Computed values

compound  case  theory  remark  result
H loss from adsorbed cyclo[C(CH3)(SiH2)CHCHCHCH] to give adsorbed cyclo[C(CH3)(SiH)CHCHCHCH] and adsorbed H on Sc/Si-terminated ScSi(010) (axes ordered c < a < b)  -  harmonic transition-state theory on optB88-vdW//rev-vdW-DF2  the same calculation in rev-vdW-DF2 missed its lab check on barriers  log10 of the forward rate constant in s⁻¹ at 200 °C 7.8; log10 of the forward rate constant in s⁻¹ at 300 °C 8.8; log10 of the forward rate constant in s⁻¹ at 400 °C 9.5; log10 kb (s⁻¹ per site, unit coverages) at 300 °C 7.6
splitting of surface-bound SiHF3 into surface-bound SiHF2 and one fluorine adatom on the molybdenum/silicon-terminated (110) face of tetragonal MoSi2  -  harmonic transition-state theory on optB88-vdW//rev-vdW-DF2  the same calculation in rev-vdW-DF2 missed its lab check on barriers; it probably has a faster way to split  log10 of the forward rate constant in s⁻¹ at 200 °C 0.8; log10 of the forward rate constant in s⁻¹ at 300 °C 2.8; log10 of the forward rate constant in s⁻¹ at 400 °C 4.2; log10 kb (s⁻¹ per site, unit coverages) at 300 °C 6.9; log10 γ at 300 °C, γ = reaction probability per gas-surface collision -4.1
CH3CCH(ads) → CH3CC(ads) + H(ads) on Al-terminated D023-ZrAl3(110)  -  harmonic transition-state theory on rev-vdW-DF2  this method missed its lab check on barriers  log10 of the forward rate constant in s⁻¹ at 200 °C -3.7; log10 of the forward rate constant in s⁻¹ at 300 °C -0.7; log10 of the forward rate constant in s⁻¹ at 400 °C 1.4; log10 kb (s⁻¹ per site, unit coverages) at 300 °C 4.8; log10 γ at 300 °C, γ = reaction probability per gas-surface collision 0.0
reaction Si2Cl6* → 2 SiCl3* on Co/Si-terminated CoSi(100) precovered with 6.8 Cl per nm²  1.17 nm² cell  harmonic transition-state theory on optB88-vdW//rev-vdW-DF2  the same calculation in rev-vdW-DF2 missed its lab check on clean surfaces' barriers; the layer rearranges into a higher form than its reference, and a lower one may exist; only an estimate, as no saddle converged; may be too fast, as any rise to the separated fragments isn't counted  log10 of the forward rate constant in s⁻¹ at 200 °C -28.2; log10 of the forward rate constant in s⁻¹ at 300 °C -21.3; log10 of the forward rate constant in s⁻¹ at 400 °C -16.4; log10(sr) at 300 °C, with sr the reactive sticking coefficient without blocking by the layer -32.8
IrCl3* → IrCl2* + Cl* on Ir(111) precovered with 7.8 Si/nm²  1.03 nm² cell  harmonic transition-state theory on RPBE//rev-vdW-DF2  the surface itself rearranges; a pose with a barely broken bond is lower; an adsorbed state may be short-lived; it may split as it lands; may be too fast, as any rise to the separated fragments isn't counted  log10 of the forward rate constant in s⁻¹ at 200 °C 12.4; log10 of the forward rate constant in s⁻¹ at 300 °C 12.5; log10 of the forward rate constant in s⁻¹ at 400 °C 12.6
(CH3)3CN* release from Mo((CH3)3CN)2(N(CH3)2)2* to form Mo((CH3)3CN)(N(CH3)2)2* on Mo(321) bearing a coadsorbed H layer of 7.8 atoms per nm²  1.67 nm² cell  harmonic transition-state theory on RPBE//rev-vdW-DF2  may be too fast, as any rise to the separated fragments isn't counted; the reactant is unbound in this method, so this means little  log10 of the forward rate constant in s⁻¹ at 200 °C 12.8; log10 of the forward rate constant in s⁻¹ at 300 °C 12.8; log10 of the forward rate constant in s⁻¹ at 400 °C 12.9
MoCl5* + H* → MoCl4* + HCl* on Si-terminated Mo3Si(110) with a H precoverage of 14.8 per nm²  1.35 nm² cell  harmonic transition-state theory on RPBE//rev-vdW-DF2  the layer rearranges into a higher form than its reference, and a lower one may exist; only an estimate, as no saddle converged; may be too fast, as any rise to the separated fragments isn't counted  base-10 logarithm of the per-site forward rate constant in s⁻¹ at 200 °C and unit coverages 1.3; base-10 logarithm of the per-site forward rate constant in s⁻¹ at 300 °C and unit coverages 3.6; base-10 logarithm of the per-site forward rate constant in s⁻¹ at 400 °C and unit coverages 5.2
the reaction Ta(CH3)3(NH2)Cl2* → Ta(CH3)3Cl2* + NH2* on N-terminated ε-TaN(10-11)  -  harmonic transition-state theory on optB88-vdW//rev-vdW-DF2  the same calculation in rev-vdW-DF2 missed its lab check on barriers; a bond is so stretched that an adsorbate may be little more than its pieces; a pose with a barely broken bond is lower; the barrier may be too low, as DFT didn't follow the whole path  log10 of the forward rate constant in s⁻¹ at 200 °C 12.1; log10 of the forward rate constant in s⁻¹ at 300 °C 12.3; log10 of the forward rate constant in s⁻¹ at 400 °C 12.4
SiH2I2* ⟶ SiH2I* + I* on a 6.3 nm⁻² I-precovered, Si-terminated CoSi2(111) surface  1.12 nm² cell  harmonic transition-state theory on rev-vdW-DF2  this method missed its lab check on clean surfaces' barriers; the layer has a lower arrangement that the search missed; a lower path may have been missed  log10 of the forward rate constant in s⁻¹ at 200 °C 0.9; log10 of the forward rate constant in s⁻¹ at 300 °C 2.9; log10 of the forward rate constant in s⁻¹ at 400 °C 4.3; log10(sr) at 300 °C, with sr the reactive sticking coefficient without blocking by the layer -9.8
the reaction CH3CH(CH3)OH* → CH3CH(CH3)O* + H* on Ru(0001) precovered with 1.3 cod per nm²  1.59 nm² cell, cod: 1,5-cyclooctadiene  harmonic transition-state theory on r2SCAN+rVV10//rev-vdW-DF2  the same calculation in rev-vdW-DF2 missed its lab check on clean surfaces' barriers; may be too fast, as any rise to the separated fragments isn't counted  log10 of the forward rate constant in s⁻¹ at 200 °C 8.8; log10 of the forward rate constant in s⁻¹ at 300 °C 9.5; log10 of the forward rate constant in s⁻¹ at 400 °C 10.1
cyclo[CH2CH2CH2CH2CH2CH2CH2CH]* + * → cyclo[CH2CH2CH2CH2CH2CH2CHCH]* + H* on Al/Cu-terminated CuAl(001) of the η2 phase, Miller indices referred to axes with b < c < a  -  harmonic transition-state theory on optB88-vdW//rev-vdW-DF2  the same calculation in rev-vdW-DF2 missed its lab check on barriers  log10 of the forward rate constant in s⁻¹ at 200 °C 3.3; log10 of the forward rate constant in s⁻¹ at 300 °C 5.0; log10 of the forward rate constant in s⁻¹ at 400 °C 6.3; log10 kb (s⁻¹ per site, unit coverages) at 300 °C 4.7
dissociation step *CCHCHCHCCHCHC → *CHCHCCHCHC + *CHC on the (111) facet of Pt  -  harmonic transition-state theory on rev-vdW-DF2  this method missed its lab check on barriers  log10 of the forward rate constant in s⁻¹ at 200 °C 0.1; log10 of the forward rate constant in s⁻¹ at 300 °C 2.5; log10 of the forward rate constant in s⁻¹ at 400 °C 4.1; log10 kb (s⁻¹ per site, unit coverages) at 300 °C 7.0
elementary step N(CH3)3* + * → CH3N(CH2)CH3* + H* on Ni2Al3(10-11) with Al termination  -  harmonic transition-state theory on RPBE//rev-vdW-DF2  -  log10 of the forward rate constant in s⁻¹ at 200 °C 0.1; log10 of the forward rate constant in s⁻¹ at 300 °C 2.3; log10 of the forward rate constant in s⁻¹ at 400 °C 3.8; log10 kb (s⁻¹ per site, unit coverages) at 300 °C -2.8; log10 γ at 300 °C, γ = reaction probability per gas-surface collision -12.7
reaction SiH4* + F* → SiH3* + HF* on Si/Ti-terminated C54-TiSi2(131) (axes a < b < c)  -  harmonic transition-state theory on rev-vdW-DF2  this method missed its lab check on barriers; a lower path, on which other bonds change too, may exist  base-10 logarithm of the per-site forward rate constant in s⁻¹ at 200 °C and unit coverages -6.5; base-10 logarithm of the per-site forward rate constant in s⁻¹ at 300 °C and unit coverages -3.1; base-10 logarithm of the per-site forward rate constant in s⁻¹ at 400 °C and unit coverages -0.7; log10 kb (s⁻¹ per site, unit coverages) at 300 °C 4.4
Al(CH2CHCH2)(N(CH3)2)* → Al(CH2CHCH2)* + N(CH3)2* on the Al-terminated NiAl(100) surface  -  harmonic transition-state theory on RPBE//rev-vdW-DF2  -  log10 of the forward rate constant in s⁻¹ at 200 °C 4.8; log10 of the forward rate constant in s⁻¹ at 300 °C 6.2; log10 of the forward rate constant in s⁻¹ at 400 °C 7.2; log10 kb (s⁻¹ per site, unit coverages) at 300 °C 6.3
reaction Sc(Me-amd)Cp2* → Sc(cyclo[CCHCHCHCH])(Me-amd)(Cp)* + H* on Al/Sc-terminated Al3Sc(111) precovered with 10.3 Sc per nm²  2.03 nm² cell, Me-amd: N,N'-dimethylacetamidinate  harmonic transition-state theory on RPBE//rev-vdW-DF2  the program warned about an electronic state; an adsorbate's ring lies on the surface, and has nearly left its metal; an adsorbed state may be short-lived; it may split as it lands; the barrier may be far too high, as the path may not begin at the reactant's lowest pose; the surface itself rearranges; the barrier may be far too high, as the top wasn't joined to the reactant; no saddle, as the path falls straight to the products; may be too fast, as any rise to the separated fragments isn't counted  log10 of the forward rate constant in s⁻¹ at 200 °C 0.9; log10 of the forward rate constant in s⁻¹ at 300 °C 2.8; log10 of the forward rate constant in s⁻¹ at 400 °C 4.2